Calculated properties

crystal, theory, result
In substituting for one Al atom at a depth of 2.8 Å in Al-terminated RuAl(100), rev-vdW-DF2, h_In above the clean-surface top atomic plane -2.77 angstrom; displacement Δr of In from its nominal lattice site 0.04 angstrom; distance between In and the closest Ru atom 2.65 angstrom; distance between In and the closest Al atom 2.88 angstrom; QTAIM charge of In 0.44 e; maximum atomic displacement d_max in the host 0.12 angstrom
In in place of one Ru atom 0.8 Å below the stepped Ru(10-15) surface, rev-vdW-DF2, h_In above the clean-surface top atomic plane -0.07 angstrom; displacement Δr of In from its nominal lattice site 0.76 angstrom; distance between In and the closest Ru atom 2.79 angstrom; QTAIM charge of In 0.40 e; maximum atomic displacement d_max in the host 0.07 angstrom